MgGa2SiO6 (P-6m2) (at p = 3 GPa) was studied in DFT-PBE, where its lattice parameter along the a axis equals 3.172 Å, its length of lattice vector c equals 11.66 Å, its D_calc equals 4.704 g/cm3 and its mean nearest-neighbor separation equals 1.826 Å.
ordered GaAs0.5Sb0.5 (P3m1) (+2% biaxial strain parallel to (0001)) was studied in PET-OMAD-S (machine-learned potential), where its volume equals 26 Å³ per atom.
cubic CsPbF3 (Pm-3m) (at 2 GPa) was studied in PBE+D3(BJ), where its average electron effective mass equals 0.41 m_e.
Within DFT-PBE, RbLiTa2O6 (Pmm2) (+1% uniaxial strain along [100]) is found to have a calculated VBM–CBM gap of 2.2 eV.